Calculated properties

Si(001)-(2×1) with all other surface sites capped by H, reaction AsH2* + H* → AsH* + H2(g) (elimination from an adsorbed fragment; the group's H leaves with the other site's H) at neighbouring atoms of two dimers in one row (Si-AsH2 and Si-H), 2.36 nm² cell | transition-state theory on rev-vdW-DF2//r²SCAN+rVV10 (remark: not checked against measurements; a spin crossing wasn't calculated; its electronic state is in doubt; the saddle may be that of another motion) | lg(k/s⁻¹) at 400 °C: -0.5 | lg(k/s⁻¹) at 600 °C: 3.0 | lg(k/s⁻¹) at 800 °C: 5.1 | lg(k/s⁻¹) at 1000 °C: 6.6
hydroxylated monoclinic HfO₂(-111) surface (2.3 terminal OH/nm², 2.3 bridging OH/nm²), F atom (bonded to Hf of the surface; accepting an H bond from O) of reacted NF3 (split into FN (on O) and 2 × F (on Hf)), coverage 0.76 per nm² | r²SCAN on r²SCAN+rVV10 geometries (remark: other products may be lower) | atoms-in-molecules (AIM) charge on F in the ground state: -0.74 e | Bader charge on F in the core-hole state, including the charge of the hole: 0.01 e | adsorbate's uptake of Bader electrons in response to core ionisation (overstates the charge transfer): 0.21